Computed values

We ran HSE06 hybrid DFT on Bi2Te3-type In2Te3 in R-3m (r2SCAN structure) (remark: without dispersion, so weakly bound layers or chains may lie too far apart) and found that its (ρ₀λ)_a, constant mean free path is 119 ×10⁻¹⁶ Ω m², its ρλ along the c axis at constant λ is 50.0 ×10⁻¹⁶ Ω m² and its ρλ (constant λ, from direction-averaged σ) is 81.6 ×10⁻¹⁶ Ω m².
When α-ThSi2-type LaGe2 (r²SCAN geometry) is calculated with r2SCAN+SOC, the (ρ₀λ)_a, constant mean free path is 21.2 ×10⁻¹⁶ Ω m², the ρλ along the c axis at constant λ is 16.5 ×10⁻¹⁶ Ω m² and the ρλ (constant λ, from direction-averaged σ) is 19.4 ×10⁻¹⁶ Ω m².
When tetragonal Ba3Rh4Ge16 in I4/mmm (r²SCAN geometry) is calculated with r2SCAN+SOC, the (ρ₀λ)_a, constant mean free path is 19.9 ×10⁻¹⁶ Ω m², the ρλ along the c axis at constant λ is 36.6 ×10⁻¹⁶ Ω m² and the ρλ (constant λ, from direction-averaged σ) is 23.5 ×10⁻¹⁶ Ω m².
When tetragonal Ca5Ge3 in I4/mcm (r²SCAN geometry) is calculated with r2SCAN+SOC (remark: the structure isn't fully relaxed; its Fermi surface is small, so slight doping could change this greatly), the (ρ₀λ)_a, constant mean free path is 186 ×10⁻¹⁶ Ω m², the ρλ along the c axis at constant λ is 155 ×10⁻¹⁶ Ω m² and the ρλ (constant λ, from direction-averaged σ) is 174 ×10⁻¹⁶ Ω m².
When orthorhombic CaAg in Cmcm is calculated with r2SCAN meta-GGA (remark: not checked against measurements), the (ρ₀λ)_a, constant mean free path is 17.7 ×10⁻¹⁶ Ω m², the product of bulk resistivity and electron mean free path for current along b, with constant mean free path is 15.5 ×10⁻¹⁶ Ω m², the ρλ along the c axis at constant λ is 10.1 ×10⁻¹⁶ Ω m² and the direction-averaged ρ₀λ product (constant mean free path approximation) is 13.6 ×10⁻¹⁶ Ω m².
When hexagonal ScAgSn in P-62m (r²SCAN geometry) is calculated with r2SCAN+SOC, the (ρ₀λ)_a, constant mean free path is 94.6 ×10⁻¹⁶ Ω m², the ρλ along the c axis at constant λ is 45.4 ×10⁻¹⁶ Ω m² and the ρλ (constant λ, from direction-averaged σ) is 69.5 ×10⁻¹⁶ Ω m².
We ran r2SCAN+SOC on SrAg5 in P6/mmm (r2SCAN structure) and found that its (ρ₀λ)_a, constant mean free path is 15.4 ×10⁻¹⁶ Ω m², its ρλ along the c axis at constant λ is 8.29 ×10⁻¹⁶ Ω m² and its ρλ (constant λ, from direction-averaged σ) is 12.0 ×10⁻¹⁶ Ω m².
We ran HSE06 hybrid DFT on L10 AgSbTe2 (r²SCAN geometry) (remark: without dispersion, so weakly bound layers or chains may lie too far apart; the lattice has imaginary phonons at 295 K in one or more functionals) and found that its (ρ₀λ)_a, constant mean free path is 23.3 ×10⁻¹⁶ Ω m², its ρλ along the c axis at constant λ is 34.0 ×10⁻¹⁶ Ω m² and its ρλ (constant λ, from direction-averaged σ) is 26.0 ×10⁻¹⁶ Ω m².
We ran r2SCAN+SOC on L12 Al3Lu in Pm-3m (remark: not checked against measurements) and found that its ρ₀λ product (constant mean free path approximation) is 13.3 ×10⁻¹⁶ Ω m².
We ran r2SCAN+SOC on orthorhombic NbPtSi in Pnma (DFT-r2SCAN optimised structure, b0 < a0 < c0) and found that its (ρ₀λ)_a, constant mean free path is 28.8 ×10⁻¹⁶ Ω m², its product of bulk resistivity and electron mean free path for current along b, with constant mean free path is 22.2 ×10⁻¹⁶ Ω m², its ρλ along the c axis at constant λ is 18.3 ×10⁻¹⁶ Ω m² and its ρλ (constant λ, from direction-averaged σ) is 22.3 ×10⁻¹⁶ Ω m².
When orthorhombic NbNiP2 in Pnma (DFT-r2SCAN optimised structure, b0 < a0 < c0) is calculated with r2SCAN meta-GGA, the (ρ₀λ)_a, constant mean free path is 22.0 ×10⁻¹⁶ Ω m², the product of bulk resistivity and electron mean free path for current along b, with constant mean free path is 25.9 ×10⁻¹⁶ Ω m², the ρλ along the c axis at constant λ is 30.3 ×10⁻¹⁶ Ω m² and the ρλ (constant λ, from direction-averaged σ) is 25.6 ×10⁻¹⁶ Ω m².
We ran r2SCAN meta-GGA on C15 Al2Lu (remark: not checked against measurements) and found that its ρ₀λ product (constant mean free path approximation) is 14.1 ×10⁻¹⁶ Ω m².
When hexagonal Zr5Pb3 in P6_3/mcm (r²SCAN geometry) is calculated with r2SCAN meta-GGA, the (ρ₀λ)_a, constant mean free path is 37.8 ×10⁻¹⁶ Ω m², the ρλ along the c axis at constant λ is 19.6 ×10⁻¹⁶ Ω m² and the ρλ (constant λ, from direction-averaged σ) is 28.9 ×10⁻¹⁶ Ω m².
We ran HSE06 hybrid DFT on B2 HfRh (r²SCAN geometry) (remark: the lattice has imaginary phonons at 295 K in one or more functionals) and found that its ρ₀λ product (constant mean free path approximation) is 6.34 ×10⁻¹⁶ Ω m².
We ran HSE06 hybrid DFT on tetragonal BaAlGeF in P4/nmm (r²SCAN geometry) (remark: it may really have a gap in this method) and found that its (ρ₀λ)_a, constant mean free path is 67.7 ×10⁻¹⁶ Ω m², its ρλ along the c axis at constant λ is 48200 ×10⁻¹⁶ Ω m² and its ρλ (constant λ, from direction-averaged σ) is 101 ×10⁻¹⁶ Ω m².
When orthorhombic La3Ni4Si4 in Immm (crystal structure from r²SCAN, cell edges a, b, c in order of increasing length) is calculated with r2SCAN meta-GGA, the (ρ₀λ)_a, constant mean free path is 12.4 ×10⁻¹⁶ Ω m², the product of bulk resistivity and electron mean free path for current along b, with constant mean free path is 14.9 ×10⁻¹⁶ Ω m², the ρλ along the c axis at constant λ is 23.4 ×10⁻¹⁶ Ω m² and the ρλ (constant λ, from direction-averaged σ) is 15.8 ×10⁻¹⁶ Ω m².